[DFT-HSE06] rhombohedral tricalcium aluminate (space group R3, #146): calculated least direct gap = 5.22 eV, density = 2.95 g/cm³, energy above competing phases = 54 meV/atom; vs measured: Ca3Al2O6 (cubic, Pa-3): density 3.02 g/cm³
[DFT-HSE06] calcium ferrite-type strontium indate: calculated least direct gap = 3.52 eV; vs measured: band gap 3.6 eV (tunnel structure)
[DFT-HSE06] monoclinic copper cadmium aluminum telluride CuCdAlTe3 (space group Cm, #8): calculated least direct gap = 1.47 eV, density = 5.40 g/cm³, energy above competing phases = 19 meV/atom
[r²SCAN+rVV10] monoclinic Cs2GeS3 (space group C2/m, #12): calculated least direct gap = 2.89 eV
[DFT-HSE06] monoclinic CaGe4O9 (space group C2, #5): calculated least direct gap = 5.10 eV, calculated band gap with spin-orbit coupling = 5.10 eV
[DFT-HSE06] KDyCdTe3 (space group Cmcm) (remark: 4f levels left out): calculated least direct gap = 2.21 eV
[DFT-HSE06] SrPbGeO4 (space group P212121): calculated least direct gap = 4.87 eV, density = 6.46 g/cm³, energy above competing phases = -4 meV/atom
[DFT-HSE06] monoclinic LuYO2(O2) (space group Cm, #8): calculated least direct gap = 5.99 eV, calculated band gap with spin-orbit coupling = 5.73 eV, density = 7.25 g/cm³, energy above competing phases = 40 meV/atom
[DFT-HSE06] rhombohedral bismuth copper magnesium oxide BiCu3Mg2O6 (space group R-3c, #167): calculated least direct gap = 1.09 eV
[DFT-HSE06] rhombohedral potassium scandium oxide KScO2 (space group R-3m, #166): calculated least direct gap = 5.89 eV
[DFT-HSE06] scheelite-type samarium arsenate (remark: 4f levels left out): calculated least direct gap = 6.17 eV, calculated band gap with spin-orbit coupling = 6.15 eV
[DFT-HSE06] monoclinic Na2GeS3 (space group P2_1/c, #14): calculated least direct gap = 3.68 eV